First-principles data

Al5CoCu3Ni (Cm) was studied in PET-OMat-S (machine-learned potential) (remark: without LO-TO splitting), where its highest zone-center phonon equals 386 cm⁻¹. AuK3S2 (R32) was studied in DFT-PBEsol (remark: without LO-TO splitting), where its highest zone-center phonon equals 348 cm⁻¹. Within SevenNet-l3i5 (machine-learned potential), Ba3AlO4F (I4/mcm) (remark: without LO-TO splitting) is found to have a highest zone-center phonon of 671 cm⁻¹. Within PET-OMat-S (machine-learned potential), CrFe2Si3 (Cmmm) (remark: without LO-TO splitting) is found to have a highest zone-center phonon of 451 cm⁻¹. Al4Co5CuTiW (Pmmm) was studied in MACE-MPA-0 (machine-learned potential) (remark: without LO-TO splitting), where its highest zone-center phonon equals 346 cm⁻¹. CoInS7Y3 (P6_3) was studied in SevenNet-0 (machine-learned potential) (remark: without LO-TO splitting), where its highest zone-center phonon equals 341 cm⁻¹. Within PET-OMat-S (machine-learned potential), BeCd2HgS4 (I-42m) (remark: without LO-TO splitting) is found to have a highest zone-center phonon of 484 cm⁻¹. Within DFT-PBEsol, Ge2Nb3Sn2Ti (P3m1) (remark: without LO-TO splitting) is found to have a highest zone-center phonon of 297 cm⁻¹. NbNi7 (P-6m2) was studied in PET-OMat-S (machine-learned potential) (remark: without LO-TO splitting), where its highest zone-center phonon equals 277 cm⁻¹. Al2AsSb (Aem2) was studied in MACE-MPA-0 (machine-learned potential) (remark: without LO-TO splitting), where its highest zone-center phonon equals 317 cm⁻¹. Within DFT-r2SCAN, AlSi2Y (P-3m1) (remark: without LO-TO splitting) is found to have a highest zone-center phonon of 396 cm⁻¹. CuPd7 (I4/mmm) was studied in SevenNet-l3i5 (machine-learned potential) (remark: without LO-TO splitting), where its highest zone-center phonon equals 193 cm⁻¹. Within MACE-MPA-0+D3(BJ) (machine-learned potential), Hg2S3Se3Zn4 (P3m1) (remark: without LO-TO splitting) is found to have a highest zone-center phonon of 320 cm⁻¹. Within EAM (force field), WPd8 (I4/mmm) (remark: without LO-TO splitting) is found to have a highest zone-center phonon of 181 cm⁻¹. Within DFT-PBEsol, ScTaZn4 (P6_3mc) (remark: without LO-TO splitting) is found to have a highest zone-center phonon of 294 cm⁻¹. Co2Ni3Pt4 (C2/m) was studied in PET-OMat-S (machine-learned potential) (remark: without LO-TO splitting), where its highest zone-center phonon equals 257 cm⁻¹. N6Sc8Zr (R-3) was studied in DFT-PBEsol (remark: without LO-TO splitting), where its highest zone-center phonon equals 544 cm⁻¹. FeRb2Se2 (Ibam) was studied in PET-OMat-S (machine-learned potential) (remark: without LO-TO splitting), where its highest zone-center phonon equals 217 cm⁻¹. Within MACE-MPA-0 (machine-learned potential), Nb2CoAl3 (R-3m) (remark: without LO-TO splitting) is found to have a highest zone-center phonon of 457 cm⁻¹. Within DFT-PBEsol, CrCo2B4 (Immm) (remark: without LO-TO splitting) is found to have a highest zone-center phonon of 934 cm⁻¹. Within PET-OMat-S (machine-learned potential), CdPd4Sb3Sr2 (P-4m2) (remark: without LO-TO splitting) is found to have a highest zone-center phonon of 183 cm⁻¹. Within DFT-PBEsol, Sb4Si3 (P-43m) (remark: without LO-TO splitting) is found to have a highest zone-center phonon of 353 cm⁻¹. Within HSE06+D3(BJ), C19H15NO6S4 (P-1) (pressurized to 0.5 GPa) (remark: doubtful: the cell isn't fully relaxed; without LO-TO splitting) is found to have a highest zone-center phonon of 3239 cm⁻¹. Within PET-OMat-S (machine-learned potential), AlCo2InO8 (P-1) (remark: without LO-TO splitting) is found to have a highest zone-center phonon of 666 cm⁻¹.